Simulation summary

Crystal  Symmetry  System  Method  Energy of formation [eV]
orthorhombic AgSbTe  Pnma, orthorhombic  neutral point defect V_Sb, Sb-rich limit  r²SCAN+rVV10  1.2
orthorhombic SrBi2Te4  Pnma, orthorhombic  neutral point defect V_Bi, Bi-rich limit  r2SCAN  2.0
ScAgIn2  P4/mmm  neutral In vacancy, In-rich  PBEsol  1.7
tetragonal ordered Ga0.5Al0.5Sb  P-4m2, tetragonal  neutral point defect V_Al, Al-rich limit  r²SCAN+rVV10  2.8
tetragonal Ag2SiP2  I-42d, tetragonal  neutral point defect V_Ag, Ag-rich limit  r2SCAN  0.6
Nd2Ir2O7 pyrochlore  -  neutral point defect V_O, O-rich limit  r2SCAN  4.2
cubic PtInSn  F-43m, cubic  neutral point defect V_Sn, Sn-rich limit  r2SCAN  1.5
tetragonal La2InO2  I4/mmm, tetragonal  neutral point defect V_O, O-rich limit  r2SCAN  6.2
orthorhombic NiPt3O6  Cmmm, orthorhombic  neutral point defect V_O, O-rich limit  r²SCAN+U  2.3
ThSnN  P4/nmm  neutral N vacancy, N-rich  r2SCAN  3.1
orthorhombic LiCoMnO4  Imma, orthorhombic  neutral point defect V_O, O-rich limit  r2SCAN  3.8
orthorhombic AgMg2InSe4  Pmn21, orthorhombic  neutral point defect V_Se, Se-rich limit  r2SCAN  2.9
Cs2HgTe  Fm-3m  neutral Te vacancy, Te-rich  r²SCAN+rVV10  3.6
cubic K3SbS3  P213, cubic  neutral point defect V_S, S-rich limit  r2SCAN  2.5
Cu7Ag3  P4/mmm  neutral Cu vacancy, Cu-rich  r2SCAN  0.7
Gd2GeO5  P21/c  neutral O vacancy, O-rich  r2SCAN  3.4
tetragonal KAg2Te2  I4/mmm, tetragonal  neutral point defect V_Ag, Ag-rich limit  r²SCAN+rVV10  0.6
rhombohedral Ti5CN4  R-3m, rhombohedral  neutral point defect V_N, N-rich limit  r2SCAN  2.9
calcite-type InBO3  -  neutral point defect V_O, O-rich limit  r2SCAN  5.9
rhombohedral V3N2  R-3c, rhombohedral  neutral point defect Vac_N, N-rich limit  r2SCAN  2.6
Ba2ZnAs2  Ibam  neutral Zn vacancy, Zn-rich  r2SCAN  1.5
rhombohedral LaBi3Te6  R3m, rhombohedral  neutral point defect V_Te, Te-rich limit  r²SCAN+rVV10  1.8
monoclinic ScSb3Te6  P21/m, monoclinic  neutral point defect V_Sb, Sb-rich limit  r²SCAN+rVV10  0.1
rhombohedral BiScTe3  R3m, rhombohedral  neutral point defect V_Bi, Bi-rich limit  r²SCAN+rVV10  1.4
rhombohedral Sc5Ti3N8  R-3m, rhombohedral  neutral point defect V_N, N-rich limit  r2SCAN  3.7
monoclinic Ca2ZrSi4O12  P21/m, monoclinic  neutral point defect V_Si, Si-rich limit  r2SCAN  12.9
Cu3GaS4  Pmn21  neutral Cu vacancy, Cu-rich  r2SCAN  1.9
MnNb3O6  C2/m  neutral O vacancy, O-rich  r2SCAN  4.7
orthorhombic Sr2Ag5Sn3  Ibam, orthorhombic  neutral point defect V_Sr, Sr-rich limit  r2SCAN  3.5
monoclinic K2W2O7  P21/c, monoclinic  neutral point defect V_W, W-rich limit  r2SCAN  12.6
hexagonal K6MnTe4  P63mc, hexagonal  neutral point defect V_Te, Te-rich limit  r²SCAN+rVV10  4.2
AlGeSe  R-3m  neutral Al vacancy, Al-rich  r2SCAN  2.0